Calculated properties

compound	symmetry	case	theory	remark	result
Al$_2$SnWO$_8$	No. 8	substitutional Sb on the Sn site (SbSn), 1 out of 4	PBEsol	-	ΔE$_{sub}$ 1.2 eV
IrRhCoCu	No. 156	(11$\bar{2}$0) surface plane, 5.3 Å slab	optB88-vdW	-	electron work function 4.6 eV
SnGeSi$_2$O$_8$	No. 3	substitutional vanadium on the Sn site, 1 out of 4	r2SCAN	-	total magnetic moment per cell 1 μ_B; maximum local spin moment 0.875 μ_B
ScVF$_6$	No. 225	-	TM	doubtful: the cells may be in different spin or electronic states, so their differences needn't come from the stated change	near-Fermi-level density of states (DOS, window half-width ≈ 0.4 eV) 0.497 states/eV per atom
LiBeSb	No. 129	-	HSE06	-	cell parameter a 4.037 Å; cell length c 6.565 Å; density 4.275 g/cm³; mean nearest-neighbor separation 2.639 Å; mean nearest-neighbour (NN) distance of lithium for a coordination number of 9 2.940 Å
Na2MgCoF6	R3	-	HSE06	-	formation energy from the elements -3.0 eV per atom
KSrBi	No. 194	-	MACE-MPA-0 (machine-learned potential)	-	softest optical mode frequency at q = 0 (negative if unstable) 47.42 cm⁻¹
NaLiTe	No. 129	(100) surface plane, 9.0 Å slab	WC	-	CBM depth below vacuum 2.5 eV